{"formula": "BeLi2Br4", "sg": "No. 121", "xc": "r2SCAN", "lowest ω_opt(Γ) (< 0 if imaginary) [1/cm]": 47.66, "average electronic part of the relative permittivity": 2.758, "n_avg (long-wavelength limit, mean over directions)": 1.661, "optical birefringence (extraordinary minus ordinary)": 0.008}